With rev-vdW-DF2//r2SCAN+rVV10, we obtain for tetrakis(dimethylamido)hafnium adsorbed on a full inhibitor layer of ethanol (bound by EtOH → C2H5O* + ½ H2; 6.7 per nm²) on pristine TiN(100) (1.78 nm² cell) (remark: not checked against measurements) a molecular adsorption energy (negative if bound) of -0.49 eV.
Calculations on methoxytrimethylsilane adsorbed on bare Cu(111) surface (0.88 nm² cell) with RPBE//r2SCAN+rVV10 (remark: not checked against measurements) yield a molecular adsorption energy (negative if bound) of 0.60 eV.
With r2SCAN+rVV10, we obtain for HfCl4 adsorbed on a full inhibitor layer of trimethoxy(propyl)silane (bound by Si(nPr)(OMe)3 → SiC6H15O3* + ½ H2; 1.8 per nm²), less one molecule per cell, on bare Pt(111) surface (1.67 nm² cell) (remark: not checked against measurements) a molecular adsorption energy (negative if bound) of -2.64 eV.
Calculations on tetraisopropoxohafnium adsorbed on a full inhibitor layer of (dimethylamino)trimethylsilane (bound by SiMe3(NMe2) → SiC5H14N* + ½ H2; 2.0 per nm²) on bare W(110) surface (1.48 nm² cell) with optB88-vdW//r2SCAN+rVV10 (remark: not checked against measurements) yield a molecular adsorption energy (negative if bound) of -1.09 eV.
Calculations on (1,3-cyclohexadiene)(p-cymene)ruthenium adsorbed on a full inhibitor layer of (dimethylamino)trimethylsilane (bound by SiMe3(NMe2) + H* → SiC3H9* + C2H7N; 0.7 per nm²) on methylated a-SiO2 (SiOCH model) with 2.8 Si-CH3 and 1.4 OH per nm² (1.45 nm² cell) with rev-vdW-DF2//r2SCAN+rVV10 (remark: not checked against measurements; one patch of a glass that a learned potential made; the slab may have a lower form) yield a molecular adsorption energy (negative if bound) of -0.73 eV.
Calculations on dichlorobis(cyclopentadienyl)hafnium adsorbed on amorphous Ta2O5 with 4.7 OH per nm² (1.27 nm² cell) with optB88-vdW//r2SCAN+rVV10 (remark: not checked against measurements; one patch of a glass that a learned potential made; the slab has a lower form) yield a molecular adsorption energy (negative if bound) of -1.58 eV.
With rev-vdW-DF2//r2SCAN+rVV10, we obtain for bis(ethylbenzene)molybdenum adsorbed on a full inhibitor layer of butanal (bound by butanal → C4H8O*; 0.9 per nm²) on amorphous Si3N4 with surface densities of 4.3 NH2 and 4.3 NH per nm² (1.16 nm² cell) (remark: not checked against measurements; crowded by its periodic images; one patch of a glass that a learned potential made; the slab has a lower form) a molecular adsorption energy (negative if bound) of -0.94 eV.
Calculations on (cyclopentadienyl)tris(dimethylamido)hafnium adsorbed on a full inhibitor layer of ethanol (bound by EtOH → C2H5O* + ½ H2; 5.7 per nm²) on bare Ru(0001) (1.57 nm² cell) with optB88-vdW//r2SCAN+rVV10 (remark: not checked against measurements) yield a molecular adsorption energy (negative if bound) of -0.82 eV.
Calculations on bis(cyclopentadienyl)ruthenium adsorbed on amorphous HfO2 with 6.7 OH per nm² (1.19 nm² cell) with ωB97M-V//r2SCAN+rVV10 (remark: not checked against measurements; one patch of a glass that a learned potential made) yield a molecular adsorption energy (negative if bound) of -1.16 eV.
Calculations on H2 adsorbed on bare Ir(111) surface (1.02 nm² cell) with r2SCAN+rVV10 yield a molecular adsorption energy (negative if bound) of -0.05 eV.
Calculations on butanethiol adsorbed on hydroxylated monoclinic ZrO2(-111) with 4.5 bridging OH nm⁻² (1.33 nm² cell) with optB88-vdW//r2SCAN+rVV10 (remark: not checked against measurements; includes a rearrangement of the surface) yield a molecular adsorption energy (negative if bound) of -1.18 eV.
Calculations on HfCl4 adsorbed on a full inhibitor layer of acetylacetone (enol) (bound by Hacac → C5H7O2* + H*; 2.6 per nm²) on bare TiSi2 (C54) (001) (1.57 nm² cell) with r2SCAN+rVV10 (remark: not checked against measurements; the slab has a lower form) yield a molecular adsorption energy (negative if bound) of -0.54 eV.
With HSE06-D3(BJ)//r2SCAN+rVV10, we obtain for tricarbonyl(trimethylenemethane)ruthenium adsorbed on a full inhibitor layer of acetic acid (bound by AcOH + OH* → C2H3O2* + H2O; 3.4 per nm²), less one molecule per cell, on amorphous WO3 with 4.1 OH/nm² (model of the native oxide on W) (1.46 nm² cell) (remark: not checked against measurements; one patch of a glass that a learned potential made) a molecular adsorption energy (negative if bound) of -0.90 eV.
Calculations on H2 adsorbed on amorphous Al2O3 with 7.2 OH per nm², carrying the product of MoCl5 → MoCl4* + Cl* (with one of the surface's O pulled off it and onto the Mo in the product's settled form, so that the unit has no bond to the surface) (1.11 nm² cell) with optB88-vdW//r2SCAN+rVV10 (remark: not checked against measurements; one patch of a glass that a learned potential made; the precursor's own reaction is doubtful; the slab has a lower form) yield a molecular adsorption energy (negative if bound) of -0.08 eV.
Calculations on Ge2H6 adsorbed on bare Si0.5Ge0.5(100) in the p(2×2) buckled-dimer reconstruction (1.22 nm² cell) with optB88-vdW//r2SCAN+rVV10 (remark: not checked against measurements; one random arrangement of the alloy) yield a molecular adsorption energy (negative if bound) of -0.69 eV.
With ωB97M-V//r2SCAN+rVV10, we obtain for (dimethylamino)trimethylsilane adsorbed on Si(100)-(2×1):NH2,H (one pair per dimer, NH2 confined to one side of the dimer row) (1.18 nm² cell) (remark: not checked against measurements) a molecular adsorption energy (negative if bound) of -0.62 eV.